Compound, Symmetry, Case, Method, Remark, Result
PbCoSc2, #123, -, MACE-MPA-0 (machine-learned potential), -, lowest optical-branch frequency at the BZ center (negative for an imaginary mode) 63.37 cm^-1
ZnNiRhTa, #119, -, PET-OMat-S (machine-learned potential), -, lowest optical-branch frequency at the BZ center (negative for an imaginary mode) 122.3 cm^-1
NiPtRhFe, #47, -, SevenNet-0 (machine-learned potential), -, lowest optical-branch frequency at the BZ center (negative for an imaginary mode) 106.5 cm^-1
YLu2NbO7, Cmcm, -, MACE-MPA-0 (machine-learned potential), -, lowest optical-branch frequency at the BZ center (negative for an imaginary mode) -86.76 cm^-1
Cu7Ag2, #71, -, DFT-r2SCAN, -, lowest optical-branch frequency at the BZ center (negative for an imaginary mode) 57.10 cm^-1
carbon dioxide, #60, "under biaxial strain of -2.25% in the (100) plane, other dimensions fixed", PET-MAD-S 1.6+D3(BJ) (machine-learned potential), -, lowest optical-branch frequency at the BZ center (negative for an imaginary mode) -27.75 cm^-1
Rh4Co5, I4/mmm, -, PET-OMat-S (machine-learned potential), -, lowest optical-branch frequency at the BZ center (negative for an imaginary mode) 125.1 cm^-1
TaF3Br, #12, -, SevenNet-0+D3(BJ) (machine-learned potential), doubtful: it relaxed to a cell whose proportions differ from the given one's by over 8%, lowest optical-branch frequency at the BZ center (negative for an imaginary mode) 54.70 cm^-1
MoAl6O12, #148, -, PBEsol0, -, lowest optical-branch frequency at the BZ center (negative for an imaginary mode) 199.5 cm^-1
In7PAs2Sb4, #160, -, PET-OMAD-S (machine-learned potential), -, lowest optical-branch frequency at the BZ center (negative for an imaginary mode) 20.69 cm^-1
Ni4CuSn2Sb, I4/mmm, -, DFT-PBEsol, -, lowest optical-branch frequency at the BZ center (negative for an imaginary mode) -107.8 cm^-1
Mn2CoSi, I4/mmm, -, DFT-PBEsol, doubtful, lowest optical-branch frequency at the BZ center (negative for an imaginary mode) 186.3 cm^-1
In2Mg, #139, -, DFT-PBEsol, -, lowest optical-branch frequency at the BZ center (negative for an imaginary mode) 56.72 cm^-1
CeCs2Br6, #164, -, SG4, -, lowest optical-branch frequency at the BZ center (negative for an imaginary mode) 16.87 cm^-1; mean high-frequency relative permittivity 3.639; zero-frequency electronic refractive index (directional average) 1.908
Al3MgSr2, #8, -, MACE-MPA-0 (machine-learned potential), -, lowest optical-branch frequency at the BZ center (negative for an imaginary mode) 80.18 cm^-1
CdPbTe2, #160, -, PET-OMat-S (machine-learned potential), -, lowest optical-branch frequency at the BZ center (negative for an imaginary mode) 16.90 cm^-1
ordered CdPbSSe0.5Te0.5, #38, -, PET-OMat-S (machine-learned potential), -, lowest optical-branch frequency at the BZ center (negative for an imaginary mode) 16.96 cm^-1
ordered SnS0.25Se0.25Te0.5, #123, -, SevenNet-l3i5 (machine-learned potential), -, lowest optical-branch frequency at the BZ center (negative for an imaginary mode) -103.8 cm^-1
InAg2LaO2Se2, #99, -, SevenNet-0 (machine-learned potential), -, lowest optical-branch frequency at the BZ center (negative for an imaginary mode) -30.99 cm^-1
Co4MnTiSi2, #129, -, DFT-PBEsol, -, lowest optical-branch frequency at the BZ center (negative for an imaginary mode) 118.9 cm^-1
C10H4Cl2N4Se4, #14, -, rVV10, -, lowest optical-branch frequency at the BZ center (negative for an imaginary mode) 11.49 cm^-1
HfNbC2, P4/mmm, -, MACE-MPA-0 (machine-learned potential), -, lowest optical-branch frequency at the BZ center (negative for an imaginary mode) 158.2 cm^-1
CoZr2Si3, #194, -, DFT-HSE06, -, lowest optical-branch frequency at the BZ center (negative for an imaginary mode) 124.5 cm^-1
Al9Mn3Y, #12, -, SevenNet-0 (machine-learned potential), -, lowest optical-branch frequency at the BZ center (negative for an imaginary mode) -63.48 cm^-1